Simulation summary

Crystal; Space group; Case; Method; Result
sodium orthotantalate; C2/m; -; r2SCAN; calculated VBM–CBM gap 5.21 eV
UNa4O5; I4/m; temperature: 300; Boltzmann equation in PET-OMat, on a structure that the potential relaxed and DFT didn't; "isotropic average of the lattice thermal conductivity κ_l at 300 K from MLP-based BTE calculations 4.61 W/m·K; κ_L along the highest-κ_L direction (BTE, MLIP, 300 K) 6.21 W/m·K; smallest principal value of the MLIP-based BTE lattice thermal conductivity tensor at 300 K 3.81 W/m·K; ratio of largest to smallest principal lattice thermal conductivity at 300 K from the phonon Boltzmann equation with a machine-learnt potential 1.63; mean phonon thermal conductivity κ_ph at 300 K for isotopically pure material (Boltzmann transport, machine-learned force field) 4.61 W/m·K; MLIP-predicted mean relative line width of the phonon modes at 300 K from the Peierls-Boltzmann equation 3.9 %"
CaB2S4; I-4; -; r2SCAN, static, by perturbation theory; "powder-averaged static SHG coefficient 6.53 pm/V; max. static d_eff (all polarizations parallel) 8.92 pm/V"
Ba3Ir2H12; P-3m1; -; r2SCAN+rVV10; calculated VBM–CBM gap 3.45 eV
PtLa2O2; P-3m1; temperature: 300; Boltzmann equation in PET-MAD (on a structure that the potential relaxed and DFT didn't); Λ at κ_cum/κ_L = 0.5 (MLP-based phonon BTE, 300 K) 31.0 nm
BaMo6S8; R-3; -; PBEsol; calculated VBM–CBM gap 0.00 eV
AuAg2Pd; P4/mmm; -; r2SCAN; "mass density 12.94 g/cm^3; energy relative to competing phases -9 meV/atom; energy of cohesion 3.43 eV per atom; electronic DOS g(E_F) 0.28 per eV per atom"
cadmium hydroxide bromide; R3m; -; G0W0 with the Wannier-Mott model (from r2SCAN); lowest zero-momentum exciton energy E_X (G0W0/BSE) 3.64 eV
Cd4BaNaAs4; P2/m; -; r2SCAN; formation energy from the elements -0.55 eV per atom
Cd2MnP2; C2/m; -; HSE06; calculated smallest valence-to-conduction band separation at the same k-point 1.24 eV
Ruddlesden-Popper barium orthoplumbate; -; -; HSE06; calculated smallest valence-to-conduction band separation at the same k-point 3.11 eV
LiMoO3F; C2/m; -; HSE06; formation energy from the elements -2.27 eV per atom
CsMgVO4; R3; -; r2SCAN+rVV10; "mass density 3.29 g/cm^3; energy of cohesion 5.40 eV per atom"
perovskite potassium trifluoromagnesate; Pm-3m; -; HSE06; calculated smallest valence-to-conduction band separation at the same k-point 9.73 eV
IrPS; P213; -; HSE06; calculated VBM–CBM gap 2.68 eV
ZrHg3Se2Cl6; P21/c; -; HSE06; calculated smallest valence-to-conduction band separation at the same k-point 4.03 eV